ZrSiO4 [I41/amd], C on Si's site; r2SCAN (remark: this charge state isn't settled); carbon Bader net charge at a total defect charge of -2 0.94 e
monoclinic hafnium oxide, Ta_Hf-In_Hf associate, charge -1, spin 1/2, about C1 symmetry, nucleus: Ta with 7 O at 2.01 to 2.23 Å, part of the defect and with the most spin; PBEsol on HSE06 geometries (remark: transition-metal guests' couplings missed their lab check; the orbital term is left out, and may be large; the isotropic part lacks core polarization); axial component b of the ¹⁸¹Ta hyperfine tensor (A∥ = A_iso + 2b) 67.7 MHz
zinc telluride (ZnTe), H_i center, charge +1, C3v symmetry, local vibrational mode: the highest of 2, mainly a stretch of Te-H; r2SCAN (remark: the neighbours' giving way would lower it by roughly 1%); 1D anharmonic fundamental frequency along this mode 1876 cm⁻¹; first-overtone band position including anharmonicity 3712 cm⁻¹; anharmonic fundamental wavenumber with deuterium substituted for hydrogen 1342 cm⁻¹; anharmonicity-corrected H/D isotopic wavenumber ratio 1.398; anharmonic frequency shift relative to the harmonic value -3.3 %
pristine Al(111), band of the skeletal bend at C bonded to Mo and O (mixed with the skeletal bend at Mo bonded to three Al and five C; the 2nd highest in wavenumber of 4 such; 4 modes per cell) at the reacting site after the step Mo(CO)6 → Mo(CO)5* + CO*, in-plane cell area of 1.1 nm²; rev-vdW-DF2 (remark: such values missed their lab check in r2SCAN+rVV10; the product may have lower forms); harmonic vibrational frequency (intensity-weighted average) 477 cm⁻¹